Simulation summary

α-cristobalite SiO2(101) with 4.9 single silanols per nm², band of the antisymmetric Si-H stretch of SiH2 bonded to Cl and O (one mode per cell) at the reacting site after the step O-SiMe3* + SiH2Cl2 → O-SiH2Cl* + SiMe3Cl (earlier: SiMe3(NMe2) binds at O-H and loses NMe2 as HNMe2), 1.6 nm² cell by PBEsol (remark: the product may have lower forms) → mean length of the stretching bonds 1.488 Å